crystal  case  functional  remark  stable net charge throughout the forbidden gap of the 4H polytype of SiC [e]
F added to a threefold-coordinated Si atom (bonded to three C) near the 4H-SiC(11-20)–SiO$_2$ interface  0.8 Å on the 4H-SiC side of interface 2  HISS  one site in one model; shallow levels aren't counted; a lower structure may be missing  0.00